Computed values

r²SCAN+rVV10 predicts that K2NiRuH6 in Fm-3m has a volume of 10 Å³/atom.
r²SCAN+U predicts that La3Mn2As2F7 in P4mm has a net moment of 0.0 μB/atom.
PBE gives WCr2MnB4 in Imm2, No. 44 (spin polarization neglected) a density of 9.03 g/cm³, a cohesive energy of 6.12 eV/atom and a states at Fermi level of 0.93 per eV per atom.
r2SCAN predicts that YMnNi4 in Cmmm, No. 65 has a volume of 14 Å³/atom.
r2SCAN predicts that LuOs2B2 in Fddd, No. 70 has a net moment of 0.0 μB/atom.
an optimally tuned hybrid with spin-orbit coupling predicts that Ba2MgF6 in P-3m1, No. 164 has a theoretical band gap of 12.3 eV.
r2SCAN gives LuMg2RuO6 in P1, No. 1 an energy of formation of -2.5 eV/atom.
a learned potential, on a structure that the potential relaxed and DFT didn't predicts that Ti5As6 in P-31m, No. 162 has a volume by a learned potential, on a structure that it relaxed and DFT didn't of 18.48 Å³ per atom, a formation energy by a learned potential, on a structure that it relaxed and DFT didn't of -0.833 eV per atom and an energy above rivals by a learned potential, on a structure that it relaxed and DFT didn't of 69 meV per atom.